HfZrB2 (Amm2) by PBEsol → mean atomic volume 12.9 Å^3/atom
Ca2SnS3 (P-3m1) by MS1 → mean atomic volume 24.3 Å^3/atom
ordered RbBr0.5I0.5 (#166) by HSE06 → mean atomic volume 46.9 Å^3/atom
Al3PdSr (#42) by AM05 → mean atomic volume 20.5 Å^3/atom
Zn2CaPCl3 (#6) by r2SCAN → mean atomic volume 24.8 Å^3/atom
ordered PbSi0.5Ge1.5 (#156) by LDA → mean atomic volume 26.2 Å^3/atom
AlGa3S4F4 (P3m1) by vdW-DF3-opt2 → mean atomic volume 19.2 Å^3/atom
Ag2ZnPt (#99) by PBEsol → mean atomic volume 15.3 Å^3/atom
AlYCO (#166) by PBEsol → mean atomic volume 13.2 Å^3/atom
VSe4 (#124) by MACE-MPA-0 (machine-learned potential) → mean atomic volume 21.8 Å^3/atom
GaCs2AgF6 (#164) by LDA → mean atomic volume 18.6 Å^3/atom
Pb3FeSeTe3 (#160) by PBEsol (remark: not the ground state) → mean atomic volume 28.6 Å^3/atom